First-principles data

Calculations on the (11-20) surface of Ta2VC2 [R-3m] (4.6 Å film) with r2SCAN+SOC (remark: doubtful: it includes the strain energy of another functional's geometry) yield a surface formation energy of 3.53 J m-2.

Calculations on monoclinic Ga3In12N13Si2 [#5] (dopants on mutually distant sites) with PET-OMat-S (machine-learned potential) yield a defect pairing energy (negative when pairing is favourable) of -0.471 eV.

Calculations on a sulfur dopant on an oxygen site (S_O) in orthorhombic vanadium(IV) oxyfluoride [#34] (1 of 8 replaced) with r2SCAN+D3(BJ)-ATM yield a net spin magnetic moment per cell of 8 μB and a largest local magnetic moment (spin contribution) of 1.157 μB.

Calculations on a tungsten dopant on a hafnium site (WHf) in hexagonal Ca2HfIr3 [#194] (25% W doping) with DFT (r2SCAN) yield a density of states N(E) averaged over approximately E_F ± 0.4 eV of 0.594 states/eV per atom.

Calculations on neutral hydrogen in an interstitial position (H_i) in tetragonal Ga3S4 [#141] (S-rich environment, 28 atoms per supercell) with BEEF-vdW (remark: doubtful: it includes the strain energy of another functional's geometry) yield an E_f of 0.84 eV.

With DFT (r2SCAN), we obtain for the monoclinic elemental silicon (0 1 0) surface [#12] (7.7 Å thick hydrogen-passivated film) a γ (relative to bulk and molecular H2) of 0.138 J m-2.

With DFT (LDA), we obtain for tetragonal AlPd2 [#139] a density of states N(E) averaged over approximately E_F ± 0.2 eV of 0.369 states/eV per atom and a Fermi velocity averaged over the Fermi surface of 7.024 10⁵ m/s.

Calculations on a (001) film of RbAgS3 (about 10 Å thick (on the ordered crystal's own axes), with O for the outermost S) with DFT-PBEsol yield an electron affinity of 3.03 eV.